At the RPBE//r2SCAN+rVV10 level, the ligand transfer F* + SiCl(CH3)3 → Cl* + SiF(CH3)3, which hands Cl to a top Hf atom (originally bonded to 6 F) on amorphous HfF4 (1.39 nm² cell) (remark: r2SCAN+rVV10 missed its lab check on barriers; one site of one small amorphous model) shows an activation barrier (from the adsorbed state) of 0.77 eV, a transition-state energy (relative to the separated reactants) of 0.84 eV, a reverse barrier (from the adsorbed products) of 0.71 eV and an overall barrier (largest rise from any state to a later one, desorption included) of 0.84 eV.